Calculated properties

| compound | symmetry | case | functional | remark | result |
|---|---|---|---|---|---|
| Mn monomer at an A step (square microfacet) on Ti(0001) | - | - | PBEsol | the same calculation in r2SCAN+rVV10 missed its lab check on barriers; the adatom is metastable, as it's lower once it enters or rearranges the surface; it may sink or react before it hops; functionals disagree on its spin | migration barrier on the upper terrace, by hopping 0.095 eV; activation energy for hopping down over the step edge, starting at the upper edge 0.215 eV; Ehrlich–Schwöbel barrier via hopping (saddle-point energy at the step minus that on the terrace) -0.113 eV; step-edge exchange barrier for downward transport, referenced to the adatom at the upper edge 0.215 eV; EES (exchange), descent saddle relative to terrace saddle -0.113 eV |
| c-In2O3 | - | Au_In center, In site, CN = 6 (O), d_avg = 2.18 Å, M = 1 μB (q = +1), 0 μB (q = 0), metastable at q = 0 | HISS | one charge is never the lowest (negative U) | total mass-weighted distortion ΔQ (+1/0) 2.99 amu^½ Å; max. atomic displacement, +1/0 0.38 Å |
| chlorinated α-Al2O3(0001), with 5.1 terminal Cl and 5.1 bridging OH per nm² | - | recoil ejection of Cl from the surface, outermost Cl atom with 1 Cl-Al bond to the surface, recoil along the outward surface normal, 1.37 nm² cell, 0 K | r2SCAN | not checked against measurements | neutral Cl removal energy at frozen geometry 5.39 eV |
| a Ga dangling bond (backed by three N) near the interface of Al2O3 on Al0.25Ga0.75N(0001) | - | 0.9 Å into the Al0.25Ga0.75N from interface 1, the Ga face, (0001), of Al0.25Ga0.75N against Al2O3, total charge 0, reaction: among the atoms of Ga-F + H2O, a step that breaks Ga-F, O-Al, Al-F and O-H and forms O-H, Al-O and Al-F | RPBE | one path at one site in one model; a more direct path may be much lower; the reactants have a lower arrangement; not checked against measurements | barrier for the forward reaction 0.90 eV |
| orthorhombic Sb2Se3 | - | Mg_i center | DD-RSH-CAM | - | dNN(Mg–Se) at q = +2 2.53 Å |
| uncharged aqueous species [Ru(H2PO4)2(OH)(H2O)3] | - | octahedral, doublet, ligand bound by 2 phosphoryl O, protonated at phosphoryl O ×4; ligand, in any protonation state: phosphate | ωB97M-V/SMD//B3LYP-D4 with no outer waters | - | IAO partial charge of Ru 1.33 e; average net charge per H2PO4 ligand from IAO population analysis -0.67 e; average IAO charge per water ligand 0.16 e; net IAO charge on coordinated hydroxide -0.48 e; IAO partial charge of the most positively charged hydrogen atom 0.445 e; net spin population (α − β) on Ru 0.85 |
| zinc-blende SiGe | F-43m | Fe on Si's site, an ordered alloy, charge 0, spin 2, about C3v symmetry, nucleus: Ge with 4 Si at 2.39 to 2.40 Å, 6.06 Å from the atom with the most spin, mean of 6 alike | HSE06 | the isotropic part lacks core polarization | isotropic component of the germanium-73 hyperfine tensor -1.36 MHz; uniaxial part (A∥ − A_iso)/2 of the Ge-73 hyperfine tensor -0.24 MHz |
| (101) face of α-cristobalite (SiO2) bearing 4.9 single silanols (≡Si–OH) per square nanometre | - | reaction O-SiH2(OH)* + H2O → O-SiH(OH)2* + H2 (co-reactant's ligand exchange; following O-H* + SiH2(NEt2)2 → O-SiH2(NEt2)* + HNEt2 and then O-SiH2(NEt2)* + H2O → O-SiH2(OH)* + HNEt2; the grafted Si is bonded to one O of the surface), simulation cell of area 1.63 nm² | HSE06-D3(BJ)//r²SCAN+rVV10 | - | calculated E_gap (thin slab, incl. surface states, before reaction) 7.48 eV; position of the slab's highest filled level on the vacuum scale prior to the reaction step -8.81 eV; E_LUMO − E_vac of the slab before reaction -1.33 eV; calculated electronic gap of the thin slab model with its surface states in the TS structure 6.30 eV; calculated thin-slab band gap including surface states after the reaction and removal of any gaseous product 7.79 eV; highest occupied level of the slab relative to the vacuum level after the reaction and removal of any gaseous product -9.10 eV |
| amorphous In-Ga-Zn oxide (In:Ga:Zn = 3:2:1) | - | O atom (bonded to 2 In and 1 Ga; 3.14 Å from the defect) at an O vacancy holding one H (charge +1; as H on metal; the missing O was bonded to 1 In, 2 Ga and 1 Zn; nearest metals Ga at 1.8 Å, In at 2.0 Å, Ga at 2.6 Å, Zn at 3.1 Å and Ga at 3.2 Å) | HSE06 on r²SCAN geometries | such values missed their lab check; a learned potential made the glass | oxygen-17 quadrupolar coupling C_Q 4.59 MHz |
| amorphous In-Ga oxide (In:Ga = 1:2) | - | In atom (bonded to 5 O; 3.43 Å from the defect) at interstitial H (charge -1; as a hydroxyl; nearest metals Ga at 2.4 Å, Ga at 2.4 Å, Ga at 2.5 Å, In at 2.6 Å and Ga at 3.1 Å) | r2SCAN | not checked against measurements; a learned potential made the glass; metals trap two of the electrons, and in HSE06 such forms are almost never as stable as charge +1; includes a lasting rearrangement of the glass; without the cell's charged background, about 0.2 eV higher per unit of positive charge; with the core hole its sign may differ | initial-state indium 1s core-electron binding energy minus its mean value in the film without defects 0.48 eV; In 1s binding energy shift in the initial-state approximation, relative to the same atom without the defect 0.02 eV |
| hexagonal La2O3 | P-3m1 | C on O's site, net spin 1 μB at charge +3 and 2 μB at charge +2, in a metastable form at charge +3 | HSE06 | one charge is never the lowest (negative U); such barriers missed their lab check, and real ones can be far lower | Marcus barrier height for electron trapping at the defect with charge +3 0.91 eV |
| near-interface Sc_Hf in an a-HfO2/a-InGaZn4O7 stack | - | 5-coordinated site (all O) in amorphous HfO2, 0.7 Å away from interface 1 | TASK | one site in one model; shallow levels aren't counted | stable charge state at the VBM of amorphous InGaZn4O7 1 e; equilibrium charge state at EF = EC in a-InGaZn4O7 -1 e |
| Ca/Mo-codoped ZrO2 in the antipolar Pbca phase, 6.25 cation% Ca and 6.25 cation% Mo | - | fully relaxed Zr28Ca2Mo2O64 supercell, one special quasi-random structure | r²SCAN+rVV10 | - | ECN of Ca 6.8; average length of bonds to Ca 2.306 Å; ECN of Zr 6.7; average length of bonds to Zr 2.145 Å; ECN of Mo 6.4; average length of bonds to Mo 1.975 Å |
| TiTaN2 | I41/amd, tetragonal | F_i center, another low-energy site, F coordinated by 2 Ti, 1 Ta and 4 N, host N displaced off its lattice sites, 0.78 Å from the nearest ideal N site | r2SCAN | the real crystal is probably full of vacancies, unlike this ideal one | minimum F-Ti distance 2.03 Å; minimum F-Ta distance 2.12 Å; minimum F-N distance 2.17 Å |
| amorphous oxide with a metal composition of In:Ga:Zn = 4:2:3 | - | Zn atom (bonded to 5 O; to 4 O without the defect; 3.23 Å from the defect) at an O vacancy holding one H (charge -1; as H on metal; the missing O was bonded to 1 In, 1 Ga and 2 Zn; nearest metals Zn at 1.6 Å, Ga at 1.7 Å, Zn at 2.0 Å, In at 2.6 Å and Zn at 3.2 Å) | r2SCAN | not checked against measurements; a learned potential made the glass; it may ionize in a larger cell; metals trap two of the electrons, and in HSE06 such forms are almost never as stable as charge +1; without the cell's charged background, about 0.2 eV higher per unit of positive charge; with the core hole its sign may differ | initial-state zinc 1s core-electron binding energy minus its mean value in the film without defects 0.17 eV; Zn 1s binding energy shift in the initial-state approximation, relative to the same atom without the defect -0.21 eV |
| ferroelectric LiTaO3 | R3c | Rh on Li's site, with the pure elements as reservoirs | r²SCAN with HSE06 band edges | not checked against measurements | defect formation enthalpy with the Fermi energy at midgap 3.21 eV; most stable charge state with the Fermi level at midgap 2 e |
| single Pt adatom on graphene with its in-plane lattice constant expanded by 1.5% in both directions | - | - | rev-vdW-DF2 | the same calculation in r2SCAN+rVV10 missed its lab check on metal adatoms | adatom binding energy relative to the free atom (negative = bound) -1.962 eV |
| rhombohedral LaAlO3 | R-3c, rhombohedral | Cr_Al center, M_tot = 1 μ_B at q = +2, M_tot = 2 μ_B at q = +1 | HSE06 | - | total mass-weighted distortion ΔQ (+2/+1) 1.61 amu^½ Å; max. atomic displacement, +2/+1 0.09 Å |
| amorphous oxide with a metal composition of In:Ga:Zn = 1:4:1 | - | O atom (bonded to 1 In and 2 Ga; 3.49 Å from the defect) at an O vacancy holding one H (charge -1; as H on metal; the missing O was bonded to 2 Ga and 1 Zn; nearest metals Zn at 1.6 Å, Ga at 1.7 Å, Ga at 1.9 Å, Ga at 3.2 Å and Ga at 3.2 Å) | HSE06 on r²SCAN geometries | such values missed their lab check; a learned potential made the glass; metals trap two of the electrons, and in HSE06 such forms are almost never as stable as charge +1 | oxygen-17 quadrupolar coupling C_Q 4.41 MHz |
| the reaction Al(CH3)2Cl* → Al(CH3)Cl* + CH3* on Al-terminated Al3Ta(110) precovered with 17.9 Ta per nm² | - | 1.4 nm² cell | RPBE//rev-vdW-DF2 | no saddle, as the path falls straight to the products; further bonds break past the saddle | barrier along the proposed path, relative to the gas-phase reactant -2.26 eV |
| amorphous oxide with a metal composition of In:Ga:Zn = 1:3:6 | - | Ga atom (bonded to 4 O at 1.84 to 1.89 Å), quenched, defect-free, sample ID 7 | r²SCAN with semicore states | such values missed their lab check; a learned potential made the glass | ⁷¹Ga NMR quadrupolar coupling parameter C_Q 18.5 MHz |
| an extra Ti atom in amorphous LaAlO3 | - | charge +3, mean over cells' lowest sites | r2SCAN | this method missed its lab check; a learned potential made the glass | shortest interatomic distance from Ti 1.89 Å |
| amorphous oxide with a metal composition of In:Ga:Zn = 1:2:1 | - | Ga atom (bonded to 5 O at 1.86 to 2.04 Å), quenched, defect-free, sample ID 8 | r²SCAN with semicore states | such values missed their lab check; a learned potential made the glass | ⁷¹Ga NMR quadrupolar coupling parameter C_Q 9.7 MHz |
| MgO | Fm-3m | B on Mg's site next to Sc on Mg's site, charge +1, spin 1/2, about Cs symmetry, nucleus: O with 6 Mg at 2.09 to 2.12 Å, 2.99 Å from the atom with the most spin | r²SCAN on HSE06 geometries | in a test radical the isotropic part was over 25% off the all-electron value | ¹⁷O isotropic hyperfine coupling constant -8.29 MHz; ¹⁷O dipolar hyperfine coupling T (A∥ = a_iso + 2T) -0.35 MHz |